When Li2HfAs2 (lithium hafnium arsenide) (space group P-3m1) is calculated with r2SCAN+rVV10, the shear modulus is 50 GPa and the Young's modulus is 119 GPa.

When CaRhIr intermetallic (space group P4122) is calculated with DFT-r2SCAN, the shear modulus is 61 GPa and the Young's modulus is 162 GPa.

We ran DFT-r2SCAN on Mo2BC (space group Cmcm) and found that its shear modulus is 196 GPa and its Young's modulus is 493 GPa. In the lab, it shows a Young's modulus of 460 GPa (orthorhombic).

When In16O19F5 (space group P1) is calculated with r2SCAN+rVV10, the shear modulus is 43 GPa and the Young's modulus is 116 GPa.

We ran r2SCAN+rVV10 on Ti4Ge2N7 (space group R-3m) and found that its shear modulus is 107 GPa and its Young's modulus is 259 GPa.

When Zr2BP (space group P63/mmc) is calculated with DFT-PBEsol, the shear modulus is 97 GPa and the Young's modulus is 241 GPa.

When NaCu3O2 (sodium copper oxide) (space group Ibam) is calculated with DFT-r2SCAN, the shear modulus is 22 GPa and the Young's modulus is 60 GPa.

When Zr2BAs (space group P63/mmc) is calculated with DFT-r2SCAN, the shear modulus is 90 GPa and the Young's modulus is 224 GPa.